DFT results

1. clean Co(0001) surface, surface Co atom (bonded to 9 Co, and to Si and I of the adsorbate; 0.1 Å above the adsorbate-free surface's top heavy atom; one of 2 alike) beside reacted SiI4 (split into Si (on Co) and 4 × I (on Co)), adsorption density 1.19 nm⁻²: RPBE ΔSCF on r2SCAN+rVV10 geometries (remark: its lab check passed, but had no case like this; other products may be lower; about the mean of a spin-split line) Co 2p3/2 CLS relative to the substrate component -0.16 eV
2. loss of one I atom from adsorbed SiICH2CHCH2 to the Co/Si-terminated CoSi2(110) surface, leaving SiCH2CHCH2* and I*: rev-vdW-DF2 (remark: this method missed its lab check; the surface itself rearranges) activation energy from the adsorbed reactant 0.49 eV
3. AlN [P63mc], Se on N's site at the threading edge (a-type) dislocation, Burgers vector 1/3⟨11-20⟩, line along [0001], glide plane (1-100), core structure: 4 ring, one defect per 10.0 Å of line: r2SCAN (remark: not checked against measurements) Fermi level above the bulk VBM at which the defect at the core changes between charge states +1 and 0 2.68 eV, +1/0 charge-state transition energy in the bulk crystal, away from the dislocation, referenced to the bulk valence band edge 4.60 eV
4. amorphous In-Zn-O with In:Zn = 1:3, O atom (of a hydroxyl; neighbours Zn at 2.06 Å (which has 4 O), In at 2.16 Å (5 O), In at 2.30 Å (6 O); H at 1.019 Å; 1.02 Å from the defect) at interstitial H (charge +1; as a hydroxyl; nearest metals Zn at 2.3 Å, Zn at 2.4 Å, In at 2.6 Å, In at 2.8 Å and In at 2.9 Å), 1 eV broadening, energies calibrated against the measured ZnO peak: LAK with a full core hole on r2SCAN geometries (remark: such values missed their lab check; a learned potential made the glass) oxygen K-edge photoabsorption onset (defined by σ reaching 0.25 Mb) 533.24 eV, O K-edge XAS centroid (528–548 eV) 539.35 eV, O K-edge XAS peak position (1st of 2 peaks) 536.5 eV, energy position of oxygen K-edge XANES peak 2 of 2 539.5 eV
5. the gas-phase addition Mo((CH3)3CN)2Cl2 + H2 → MoH((CH3)3CNH)((CH3)3CN)Cl2: transition-state theory with Eckart tunneling on ωB97M-V//ωB97X-D3(BJ) (remark: not checked against measurements; may be far slower at low pressure) common logarithm of the high-pressure limiting rate coefficient in cm³ molecule⁻¹ s⁻¹ at 100 °C -31.8, common logarithm of the high-pressure limiting rate coefficient in cm³ molecule⁻¹ s⁻¹ at 200 °C -27.9, common logarithm of the high-pressure limiting rate coefficient in cm³ molecule⁻¹ s⁻¹ at 300 °C -25.2, common logarithm of the high-pressure limiting rate coefficient in cm³ molecule⁻¹ s⁻¹ at 400 °C -23.2
6. Ge vacancy near the SiO2/strained Si0.75Ge0.25(110) interface (in-plane lattice parameter of Si), 2.6 Å into the Si0.75Ge0.25 from interface 2, at a site bonded to 4 Si, Fermi level at the VBM of Si0.75Ge0.25, against Ge: HSE06 (remark: one site in one model; not checked against measurements) defect formation energy in charge state -1 4.15 eV, defect formation energy in charge state -2 5.07 eV
7. interstitially incorporated Au in amorphous Ta36Si14N50, seeded in the largest open-volume sites and relaxed, site-averaged: RPBE on r2SCAN geometries (remark: not checked against measurements; a learned potential made the glass; the glass settled further at some sites; an estimate, as the glass settled further at some sites) incorporation energy with respect to bulk Au 1.61 eV
8. surface reaction CH3CCHCCH2(ads) → CH3CCHCCH(ads) + H(ads) on ScSi(010) with mixed Sc/Si termination (c < a < b): optB88-vdW//rev-vdW-DF2 (remark: the same calculation in rev-vdW-DF2 missed its lab check) activation energy from the adsorbed reactant 0.87 eV
9. amorphous Ga-Zn-O with Ga:Zn = 5:1, O atom (bonded to 3 Ga at 1.87 to 1.94 Å), quenched sample no. 7, free of defects: LAK on r2SCAN geometries (remark: such values missed their lab check; a learned potential made the glass) ¹⁷O quadrupole coupling C_Q (eQV_zz/h) 4.69 MHz
10. bare Cu2O(111), C atom (in C4H10AlO; bonded to H, O and 2 C) of reacted AlMe2(OiPr) (split into C4H10AlO (on Cu and O) and CH3 (on O)), coverage 0.81 per nm²: r2SCAN+rVV10 (remark: another termination may be more stable; the surface is metastable, as it has a lower form; includes a rearrangement of the slab; other products may be lower) C–H bond length 1.10 angstrom, C–O bond length 1.39 angstrom, lower end of the C–C bond-length range 1.52 angstrom, longest C-C bond distance 1.54 angstrom, vertical distance above the highest heavy atom of the adsorbate-free surface 2.5 angstrom
11. SiH2Cl2(ads) → SiHCl2(ads) + H(ads) on Mo3Si(110) (Si termination, F precoverage 14.8 nm⁻²), cell cross-section 1.35 nm^2: optB88-vdW//rev-vdW-DF2 (remark: the same calculation in rev-vdW-DF2 missed its lab check on clean surfaces' barriers; the surface itself rearranges; the layer rearranges into a lower form than its reference; it may split as it lands; the layer has a lower arrangement that the search missed; counts from the reactant's rearranged layer; may include a further rebuilding of the surface) activation energy from the adsorbed reactant 1.59 eV
12. Ni [Fm-3m], self-supporting film (orientation (110), thickness 1.1 nm), 9 atomic layers thick, [001] transport direction, T = 300 K: PBEsol (remark: not checked against measurements) ballistic conductance per unit width at E − EF = -0.2 eV 16.4 G₀/nm, ballistic conductance per unit width at E − EF = -0.1 eV 17.8 G₀/nm, ballistic conductance per unit width at E − EF = +0.1 eV 20.2 G₀/nm, ballistic conductance per unit width at E − EF = +0.2 eV 17.9 G₀/nm
13. clean Ta(110) surface, Si atom (in SiH2; bonded to 2 H, and to 3 Ta of the surface) of the adsorbed product of the step SiH2Cl* → SiH2* + Cl* (earlier: SiH2Cl2 dissociates at its bond to Cl), adsorption density 0.81 nm⁻²: r2SCAN on r2SCAN+rVV10 geometries (remark: the product may have lower forms) ground-state partial charge on Si from Bader analysis 0.52 e, Bader charge of Si with the core hole (hole charge included) -0.21 e, Bader electrons gained by the adsorbate upon core-hole creation (overestimates the charge transfer) 1.12
14. Mo [Im-3m], interstitial-interstitial C–O complex, 108-atom host supercell: PBEsol on rescaled r2SCAN geometries (remark: not checked against measurements; the interaction reaches far, so further shells and periodic images may matter) E_bind for the most energetically favourable geometry found (positive if bound) 0.478 eV
15. alpha-Al2O3 [R-3c], Zn at the Al position next to Zr at the Al position (Zn_Al–Zr_Al), charge -1, spin 1/2, about C1 symmetry, nucleus: O with 2 Al at 1.78 to 1.88 Å, 1 Zn at 1.95 Å and 1 Zr at 2.14 Å, 2.14 Å from the atom with the most spin: HSE06 isotropic part of the ¹⁷O hyperfine tensor -7.54 MHz, anisotropic part b of the ¹⁷O hyperfine interaction (A∥ = a_iso + 2b) -3.56 MHz, nuclear quadrupole coupling constant of ¹⁷O 2.50 MHz, nuclear quadrupole coupling asymmetry η 0.55, Voronoi spin population of the atom 0.039 electrons, atomic s spin population ρs (PAW sphere) 0.001 electrons
16. A-type La2O3, Ti at the La position (Ti_La), μ_tot(q = +2) = 1 μB, μ_tot(q = +1) = 0 μB: HISS (remark: the host itself traps this carrier about as well; this method missed its lab check) double donor level (+2/+1) above Ev 1.13 eV, double donor level (+2/+1) below Ec 4.76 eV